First-principles data

Q: What does DFT-r2SCAN give for HfZrTi₄Mo₂C₆ (Pm)?
A: The ⟨d⟩ from the Ti site to its 3 NNs is 2.119 Å.